DFT results

Formula	Case	Functional	Mean length of the stretching bonds [Å]	Cartesian force constant between the bond's two atoms (along the bond) [eV/Å²]
α-cristobalite SiO2(101) with 4.9 single silanols per nm²	band of the symmetric Si-C stretch of CH3 bonded to Si (mixed with the symmetric Si-O stretch of O bonded to two Si; one mode per cell) at the reacting site before the step O-SiMe3* + SiH2Cl2 → O-SiH2Cl* + SiMe3Cl (earlier: SiMe3(NMe2) binds at O-H and loses NMe2 as HNMe2), 1.6 nm² cell	r²SCAN+rVV10	1.860	15.3